{"compound": "W3N", "space_group": "P6_322", "system": "using the Ti3N cell parameters", "method": "PBEsol", "room-temperature resistivity [micro-ohm cm]": 56.4}
{"compound": "Li2TlInI4", "space_group": "P2/m", "method": "MACE-MPA-0 (machine-learned potential)", "heat of formation [eV per atom]": -0.98}
{"compound": "Ra2Be4AsP3", "space_group": "Amm2", "method": "PBEsol", "heat of formation [eV per atom]": -0.66}
{"compound": "IrGa2", "space_group": "Fm-3m", "method": "N12-SX", "density of electronic states g(E) within roughly 0.2 eV on either side of the Fermi level [states/eV per atom]": 0.352, "⟨vF⟩ [10⁵ m/s]": 10.86}
{"compound": "BaGaAlSe4", "space_group": "P4/nbm", "system": "under biaxial strain of -0.75% in the (001) plane", "method": "PBEsol", "lowest Γ-point phonon frequency excluding acoustic modes (imaginary reported as negative) [cm^-1]": 31.22}
{"compound": "Mg2Sc2Ni", "space_group": "I4/mmm", "system": "+2% biaxial strain in the (001) plane, other dimensions held", "method": "PBEsol", "density of electronic states g(E) within roughly 0.2 eV on either side of the Fermi level [states/eV per atom]": 0.557, "E_strained − E_unstrained [meV per atom]": 6.988, "mean in-plane normal stress in the tension-positive convention [GPa]": 2.806}
{"compound": "YGe2TaO8", "space_group": "I-4m2", "method": "PET-OMat-S (machine-learned potential)", "elastic stiffness constant C44 [GPa]": 73.32, "Poisson's ratio (Voigt–Reuss–Hill average)": 0.312, "aggregate compressional wave velocity VP [km s⁻¹]": 6.827, "transverse acoustic velocity vT in polycrystalline form [km s⁻¹]": 3.571, "Debye temperature from elastic constants [K]": 516.9}
{"compound": "germanium(IV) oxide", "space_group": "P2_1/c", "system": "using the TiO2 cell parameters", "expt.": "unstrained GeO2 (rutile, P42/mnm): band gap = 4.68 eV", "method": "GW (G0W0@PBE)", "calculated direct band gap [eV]": 2.338}
{"compound": "ZrIr2In", "space_group": "Fm-3m", "method": "r2SCAN", "density of electronic states g(E) within roughly 0.2 eV on either side of the Fermi level [states/eV per atom]": 0.950, "⟨vF⟩ [10⁵ m/s]": 3.134}
{"compound": "RaCd2Sb2", "space_group": "P-3m1", "method": "r2SCAN", "remark": "without LO-TO splitting", "ω_max(Γ) [cm^-1]": 131}
{"compound": "RbNaMgO2", "space_group": "C2/c", "system": "+3% biaxial strain parallel to (001), zero out-of-plane strain", "method": "r2SCAN", "E_strained − E_unstrained [meV per atom]": 10.49, "mean in-plane normal stress in the tension-positive convention [GPa]": 3.259}
{"compound": "GaAl2B2As5", "space_group": "Imm2", "method": "r2SCAN", "electron effective mass m* [m0]": 0.35}